We ran r²SCAN+rVV10 on HfCl4 on bare C54-phase TiSi2(001) (coverage 0.64 per nm², intact) (remark: partly dissociated, with a bond stretched by over 18%; the thin slab distorts; the surface is metastable, as it has a lower form) and found that its shortest bond from adsorbate Hf to surface Ti is 3.19 Å, its shortest bond from adsorbate Hf to surface Si is 2.61 Å, its shortest bond from adsorbate Cl to surface Ti is 2.44 Å and its largest change in Hf-Cl bond length on adsorption is 0.435 Å.
When HfCl4 on clean Ti(0001) (coverage 0.84 per nm², intact) is calculated with vdW-DF2 (remark: may include a change of the slab's magnetic state; at best metastable, as a reacted form is lower in r2SCAN+rVV10), the shortest bond from adsorbate Hf to surface Ti is 2.66 Å.